Zn$_{4}$SeS$_{3}$ (P$\bar{4}$3m), $\mathrm{I_{Se}}$, chemically ordered alloy; HSE06 + a hydrogenic model with r2SCAN's band mass (remark: the host's gap may be too narrow; this method missed its lab check); donor level (+/0) above E$_{v}$: 3.00 eV; donor ionization energy (+/0): 0.03 eV
interstitial O in amorphous Ga-Zn oxide (Ga:Zn = 1:5), at a site where it rests at charge 0 as a peroxide ion, with O bonded to Zn at 1.93 Å, Zn at 2.08 Å, and O bonded to Zn at 1.94 Å, Zn at 1.98 Å; hybrid DFT (HSE06) (remark: a learned potential made the glass; not checked against measurements, and a related check on crystals missed; a single hole may be bound too weakly; one site in one model; includes a lasting rearrangement of the glass; a lower form of another sort isn't counted); double acceptor level (-/2-) above E$_{v}$: 0.51 eV
stibnite Sb2S3 (Pnma), Ta on Sb's site, on the 4c site with 5 S neighbours at a mean 2.70 Å; r2SCAN+rVV10 with HSE06 band edges (remark: a lower state may be missing; spin-orbit coupling matters here, and is left out; less sure for a partly filled d or f shell); double donor level (2+/+) above E$_{v}$: 1.37 eV; double donor level (2+/+) below E$_{c}$: 0.46 eV; transition level (+/-) above E$_{v}$: 1.42 eV; transition level (+/-) below E$_{c}$: 0.41 eV
zinc-blende AlSb, $\mathrm{Au_{Al}}$; hybrid DFT (HSE06) (remark: spin-orbit coupling matters here, and is left out; may be too deep; less sure for a partly filled d or f shell); acceptor ionization energy (0/-): 0.45 eV; acceptor level (0/-) below E$_{c}$: 1.31 eV; double acceptor level (-/2-) above E$_{v}$: 0.83 eV; double acceptor level (-/2-) below E$_{c}$: 0.92 eV
beta-Si$_{3}$N$_{4}$, $\mathrm{Hf_{Si}}$–$\mathrm{P_{Si}}$ complex, lowest-energy configuration for each charge state; DD-r2SCAN (remark: its two charges lie on unlike sites or axes; not checked against measurements); transition level (+/-) above E$_{v}$: 4.35 eV; rate of change with pressure of E$_{T}$ − E$_{V}$ for the (+1/-1) level: 12 meV/GPa; pressure coefficient of E$_{C}$ − ε(+1/-1): 2 meV/GPa
bixbyite In2O3 (Ia-3), N on O's site next to Zn on In's site, in its lowest form at each charge; DD-r2SCAN (remark: not checked against measurements); transition level (4+/3+) above E$_{v}$: 1.09 eV; rate of change with pressure of E$_{T}$ − E$_{V}$ for the (+4/+3) level: -34 meV/GPa; pressure coefficient of E$_{C}$ − ε(+4/+3): 70 meV/GPa
InAlP$_{2}$ (P$\bar{4}$m2), $\mathrm{Pt_{Al}}$; G₀W₀@r2SCAN + r2SCAN relaxation energies (remark: spin-orbit coupling matters here, and is left out; less sure for a partly filled d or f shell; not converged with the cell's size; not checked against measurements); donor level (+/0) above E$_{v}$: 0.52 eV; double acceptor level (-/2-) above E$_{v}$: 1.88 eV
MgO (Fm$\bar{3}$m), $\mathrm{Tc_{Mg}}$, M$_{tot}$ = 3 μ_B at q = +2, M$_{tot}$ = 2 μ_B at q = +1; HISS (remark: this method missed its lab check); double donor level (2+/+) above E$_{v}$: 3.39 eV; double donor level (2+/+) below E$_{c}$: 4.42 eV
alpha-quartz SiO2 (P3221), P on Si's site next to a vacancy of Si, net spin 1 μB at charge 0 and 0 μB at charge -1, in a metastable form at charge -1; HISS (remark: this method missed its lab check); acceptor ionization energy (0/-): 5.15 eV; acceptor level (0/-) below E$_{c}$: 3.83 eV
alpha-Al$_{2}$O$_{3}$ (R$\bar{3}$c), $\mathrm{C_{O}}$–$\mathrm{H_{i}}$ complex, spin-polarized, total moment 0 μB at charge state +3 and 1 μB at charge state +2, not the lowest-energy structure but a metastable one at charge state +2; DD-r2SCAN (remark: it has rearranged away from the named sites; one charge is never the lowest (negative U)); triple donor level (3+/2+) above E$_{v}$: 3.73 eV; triple donor level (3+/2+) below E$_{c}$: 6.41 eV
zinc-blende GaAs (F-43m), Ta on Ga's site, net spin 1 μB at charge +1 and 2 μB at charge 0; hybrid DFT (HSE06); donor level (+/0) above E$_{v}$: 0.56 eV; donor ionization energy (+/0): 0.79 eV
Ge$_{4}$SeS$_{3}$ (P$\bar{1}$), $\mathrm{Rh_{Ge}}$, ordered alloy, Wyckoff position 2i with 2 S and 1 Se neighbors at an average distance of 2.48 Å; r2SCAN+rVV10 with HSE06 band edges (remark: a lower state may be missing; less sure for a partly filled d or f shell); donor level (+/0) above E$_{v}$: 0.41 eV; donor ionization energy (+/0): 1.21 eV; acceptor ionization energy (0/-): 0.75 eV; acceptor level (0/-) below E$_{c}$: 0.87 eV
monoclinic HfO$_{2}$, $\mathrm{Sn_{Hf}}$–$\mathrm{N_{i}}$ complex, lowest-energy configuration for each charge state; DFT (r2SCAN) (remark: not checked against measurements); acceptor ionization energy (0/-): 1.77 eV; rate of change with pressure of E$_{T}$ − E$_{V}$ for the (0/-1) level: 14 meV/GPa; pressure coefficient of E$_{C}$ − ε(0/-1): -9 meV/GPa
4H-SiC, $\mathrm{Al_{Si}}$–$\mathrm{Si_{C}}$ complex, on the quasi-cubic site of C and the quasi-cubic site of Si, net spin 1 μB at charge 0 and 0 μB at charge -1; DFT (r2SCAN) (remark: the pair isn't bound at some charges; this method missed its lab check); acceptor ionization energy (0/-): 1.11 eV; acceptor level (0/-) below E$_{c}$: 1.50 eV
cubic Sc2O3 (Ia-3), Zr on Sc's site, on the Sc site with 6 O neighbours at a mean 2.12 Å, net spin 1 μB at charge 0 and 0 μB at charge -1; hybrid DFT (HSE06) (remark: one charge is never the lowest (negative U)); acceptor ionization energy (0/-): 5.19 eV; acceptor level (0/-) below E$_{c}$: 0.52 eV
HfZrO$_{4}$ (P$\bar{1}$), $\mathrm{Ce_{Zr}}$, chemically ordered alloy; DD-RSH-CAM (remark: less sure for a partly filled d or f shell; not checked against measurements); acceptor ionization energy (0/-): 4.40 eV; acceptor level (0/-) below E$_{c}$: 2.13 eV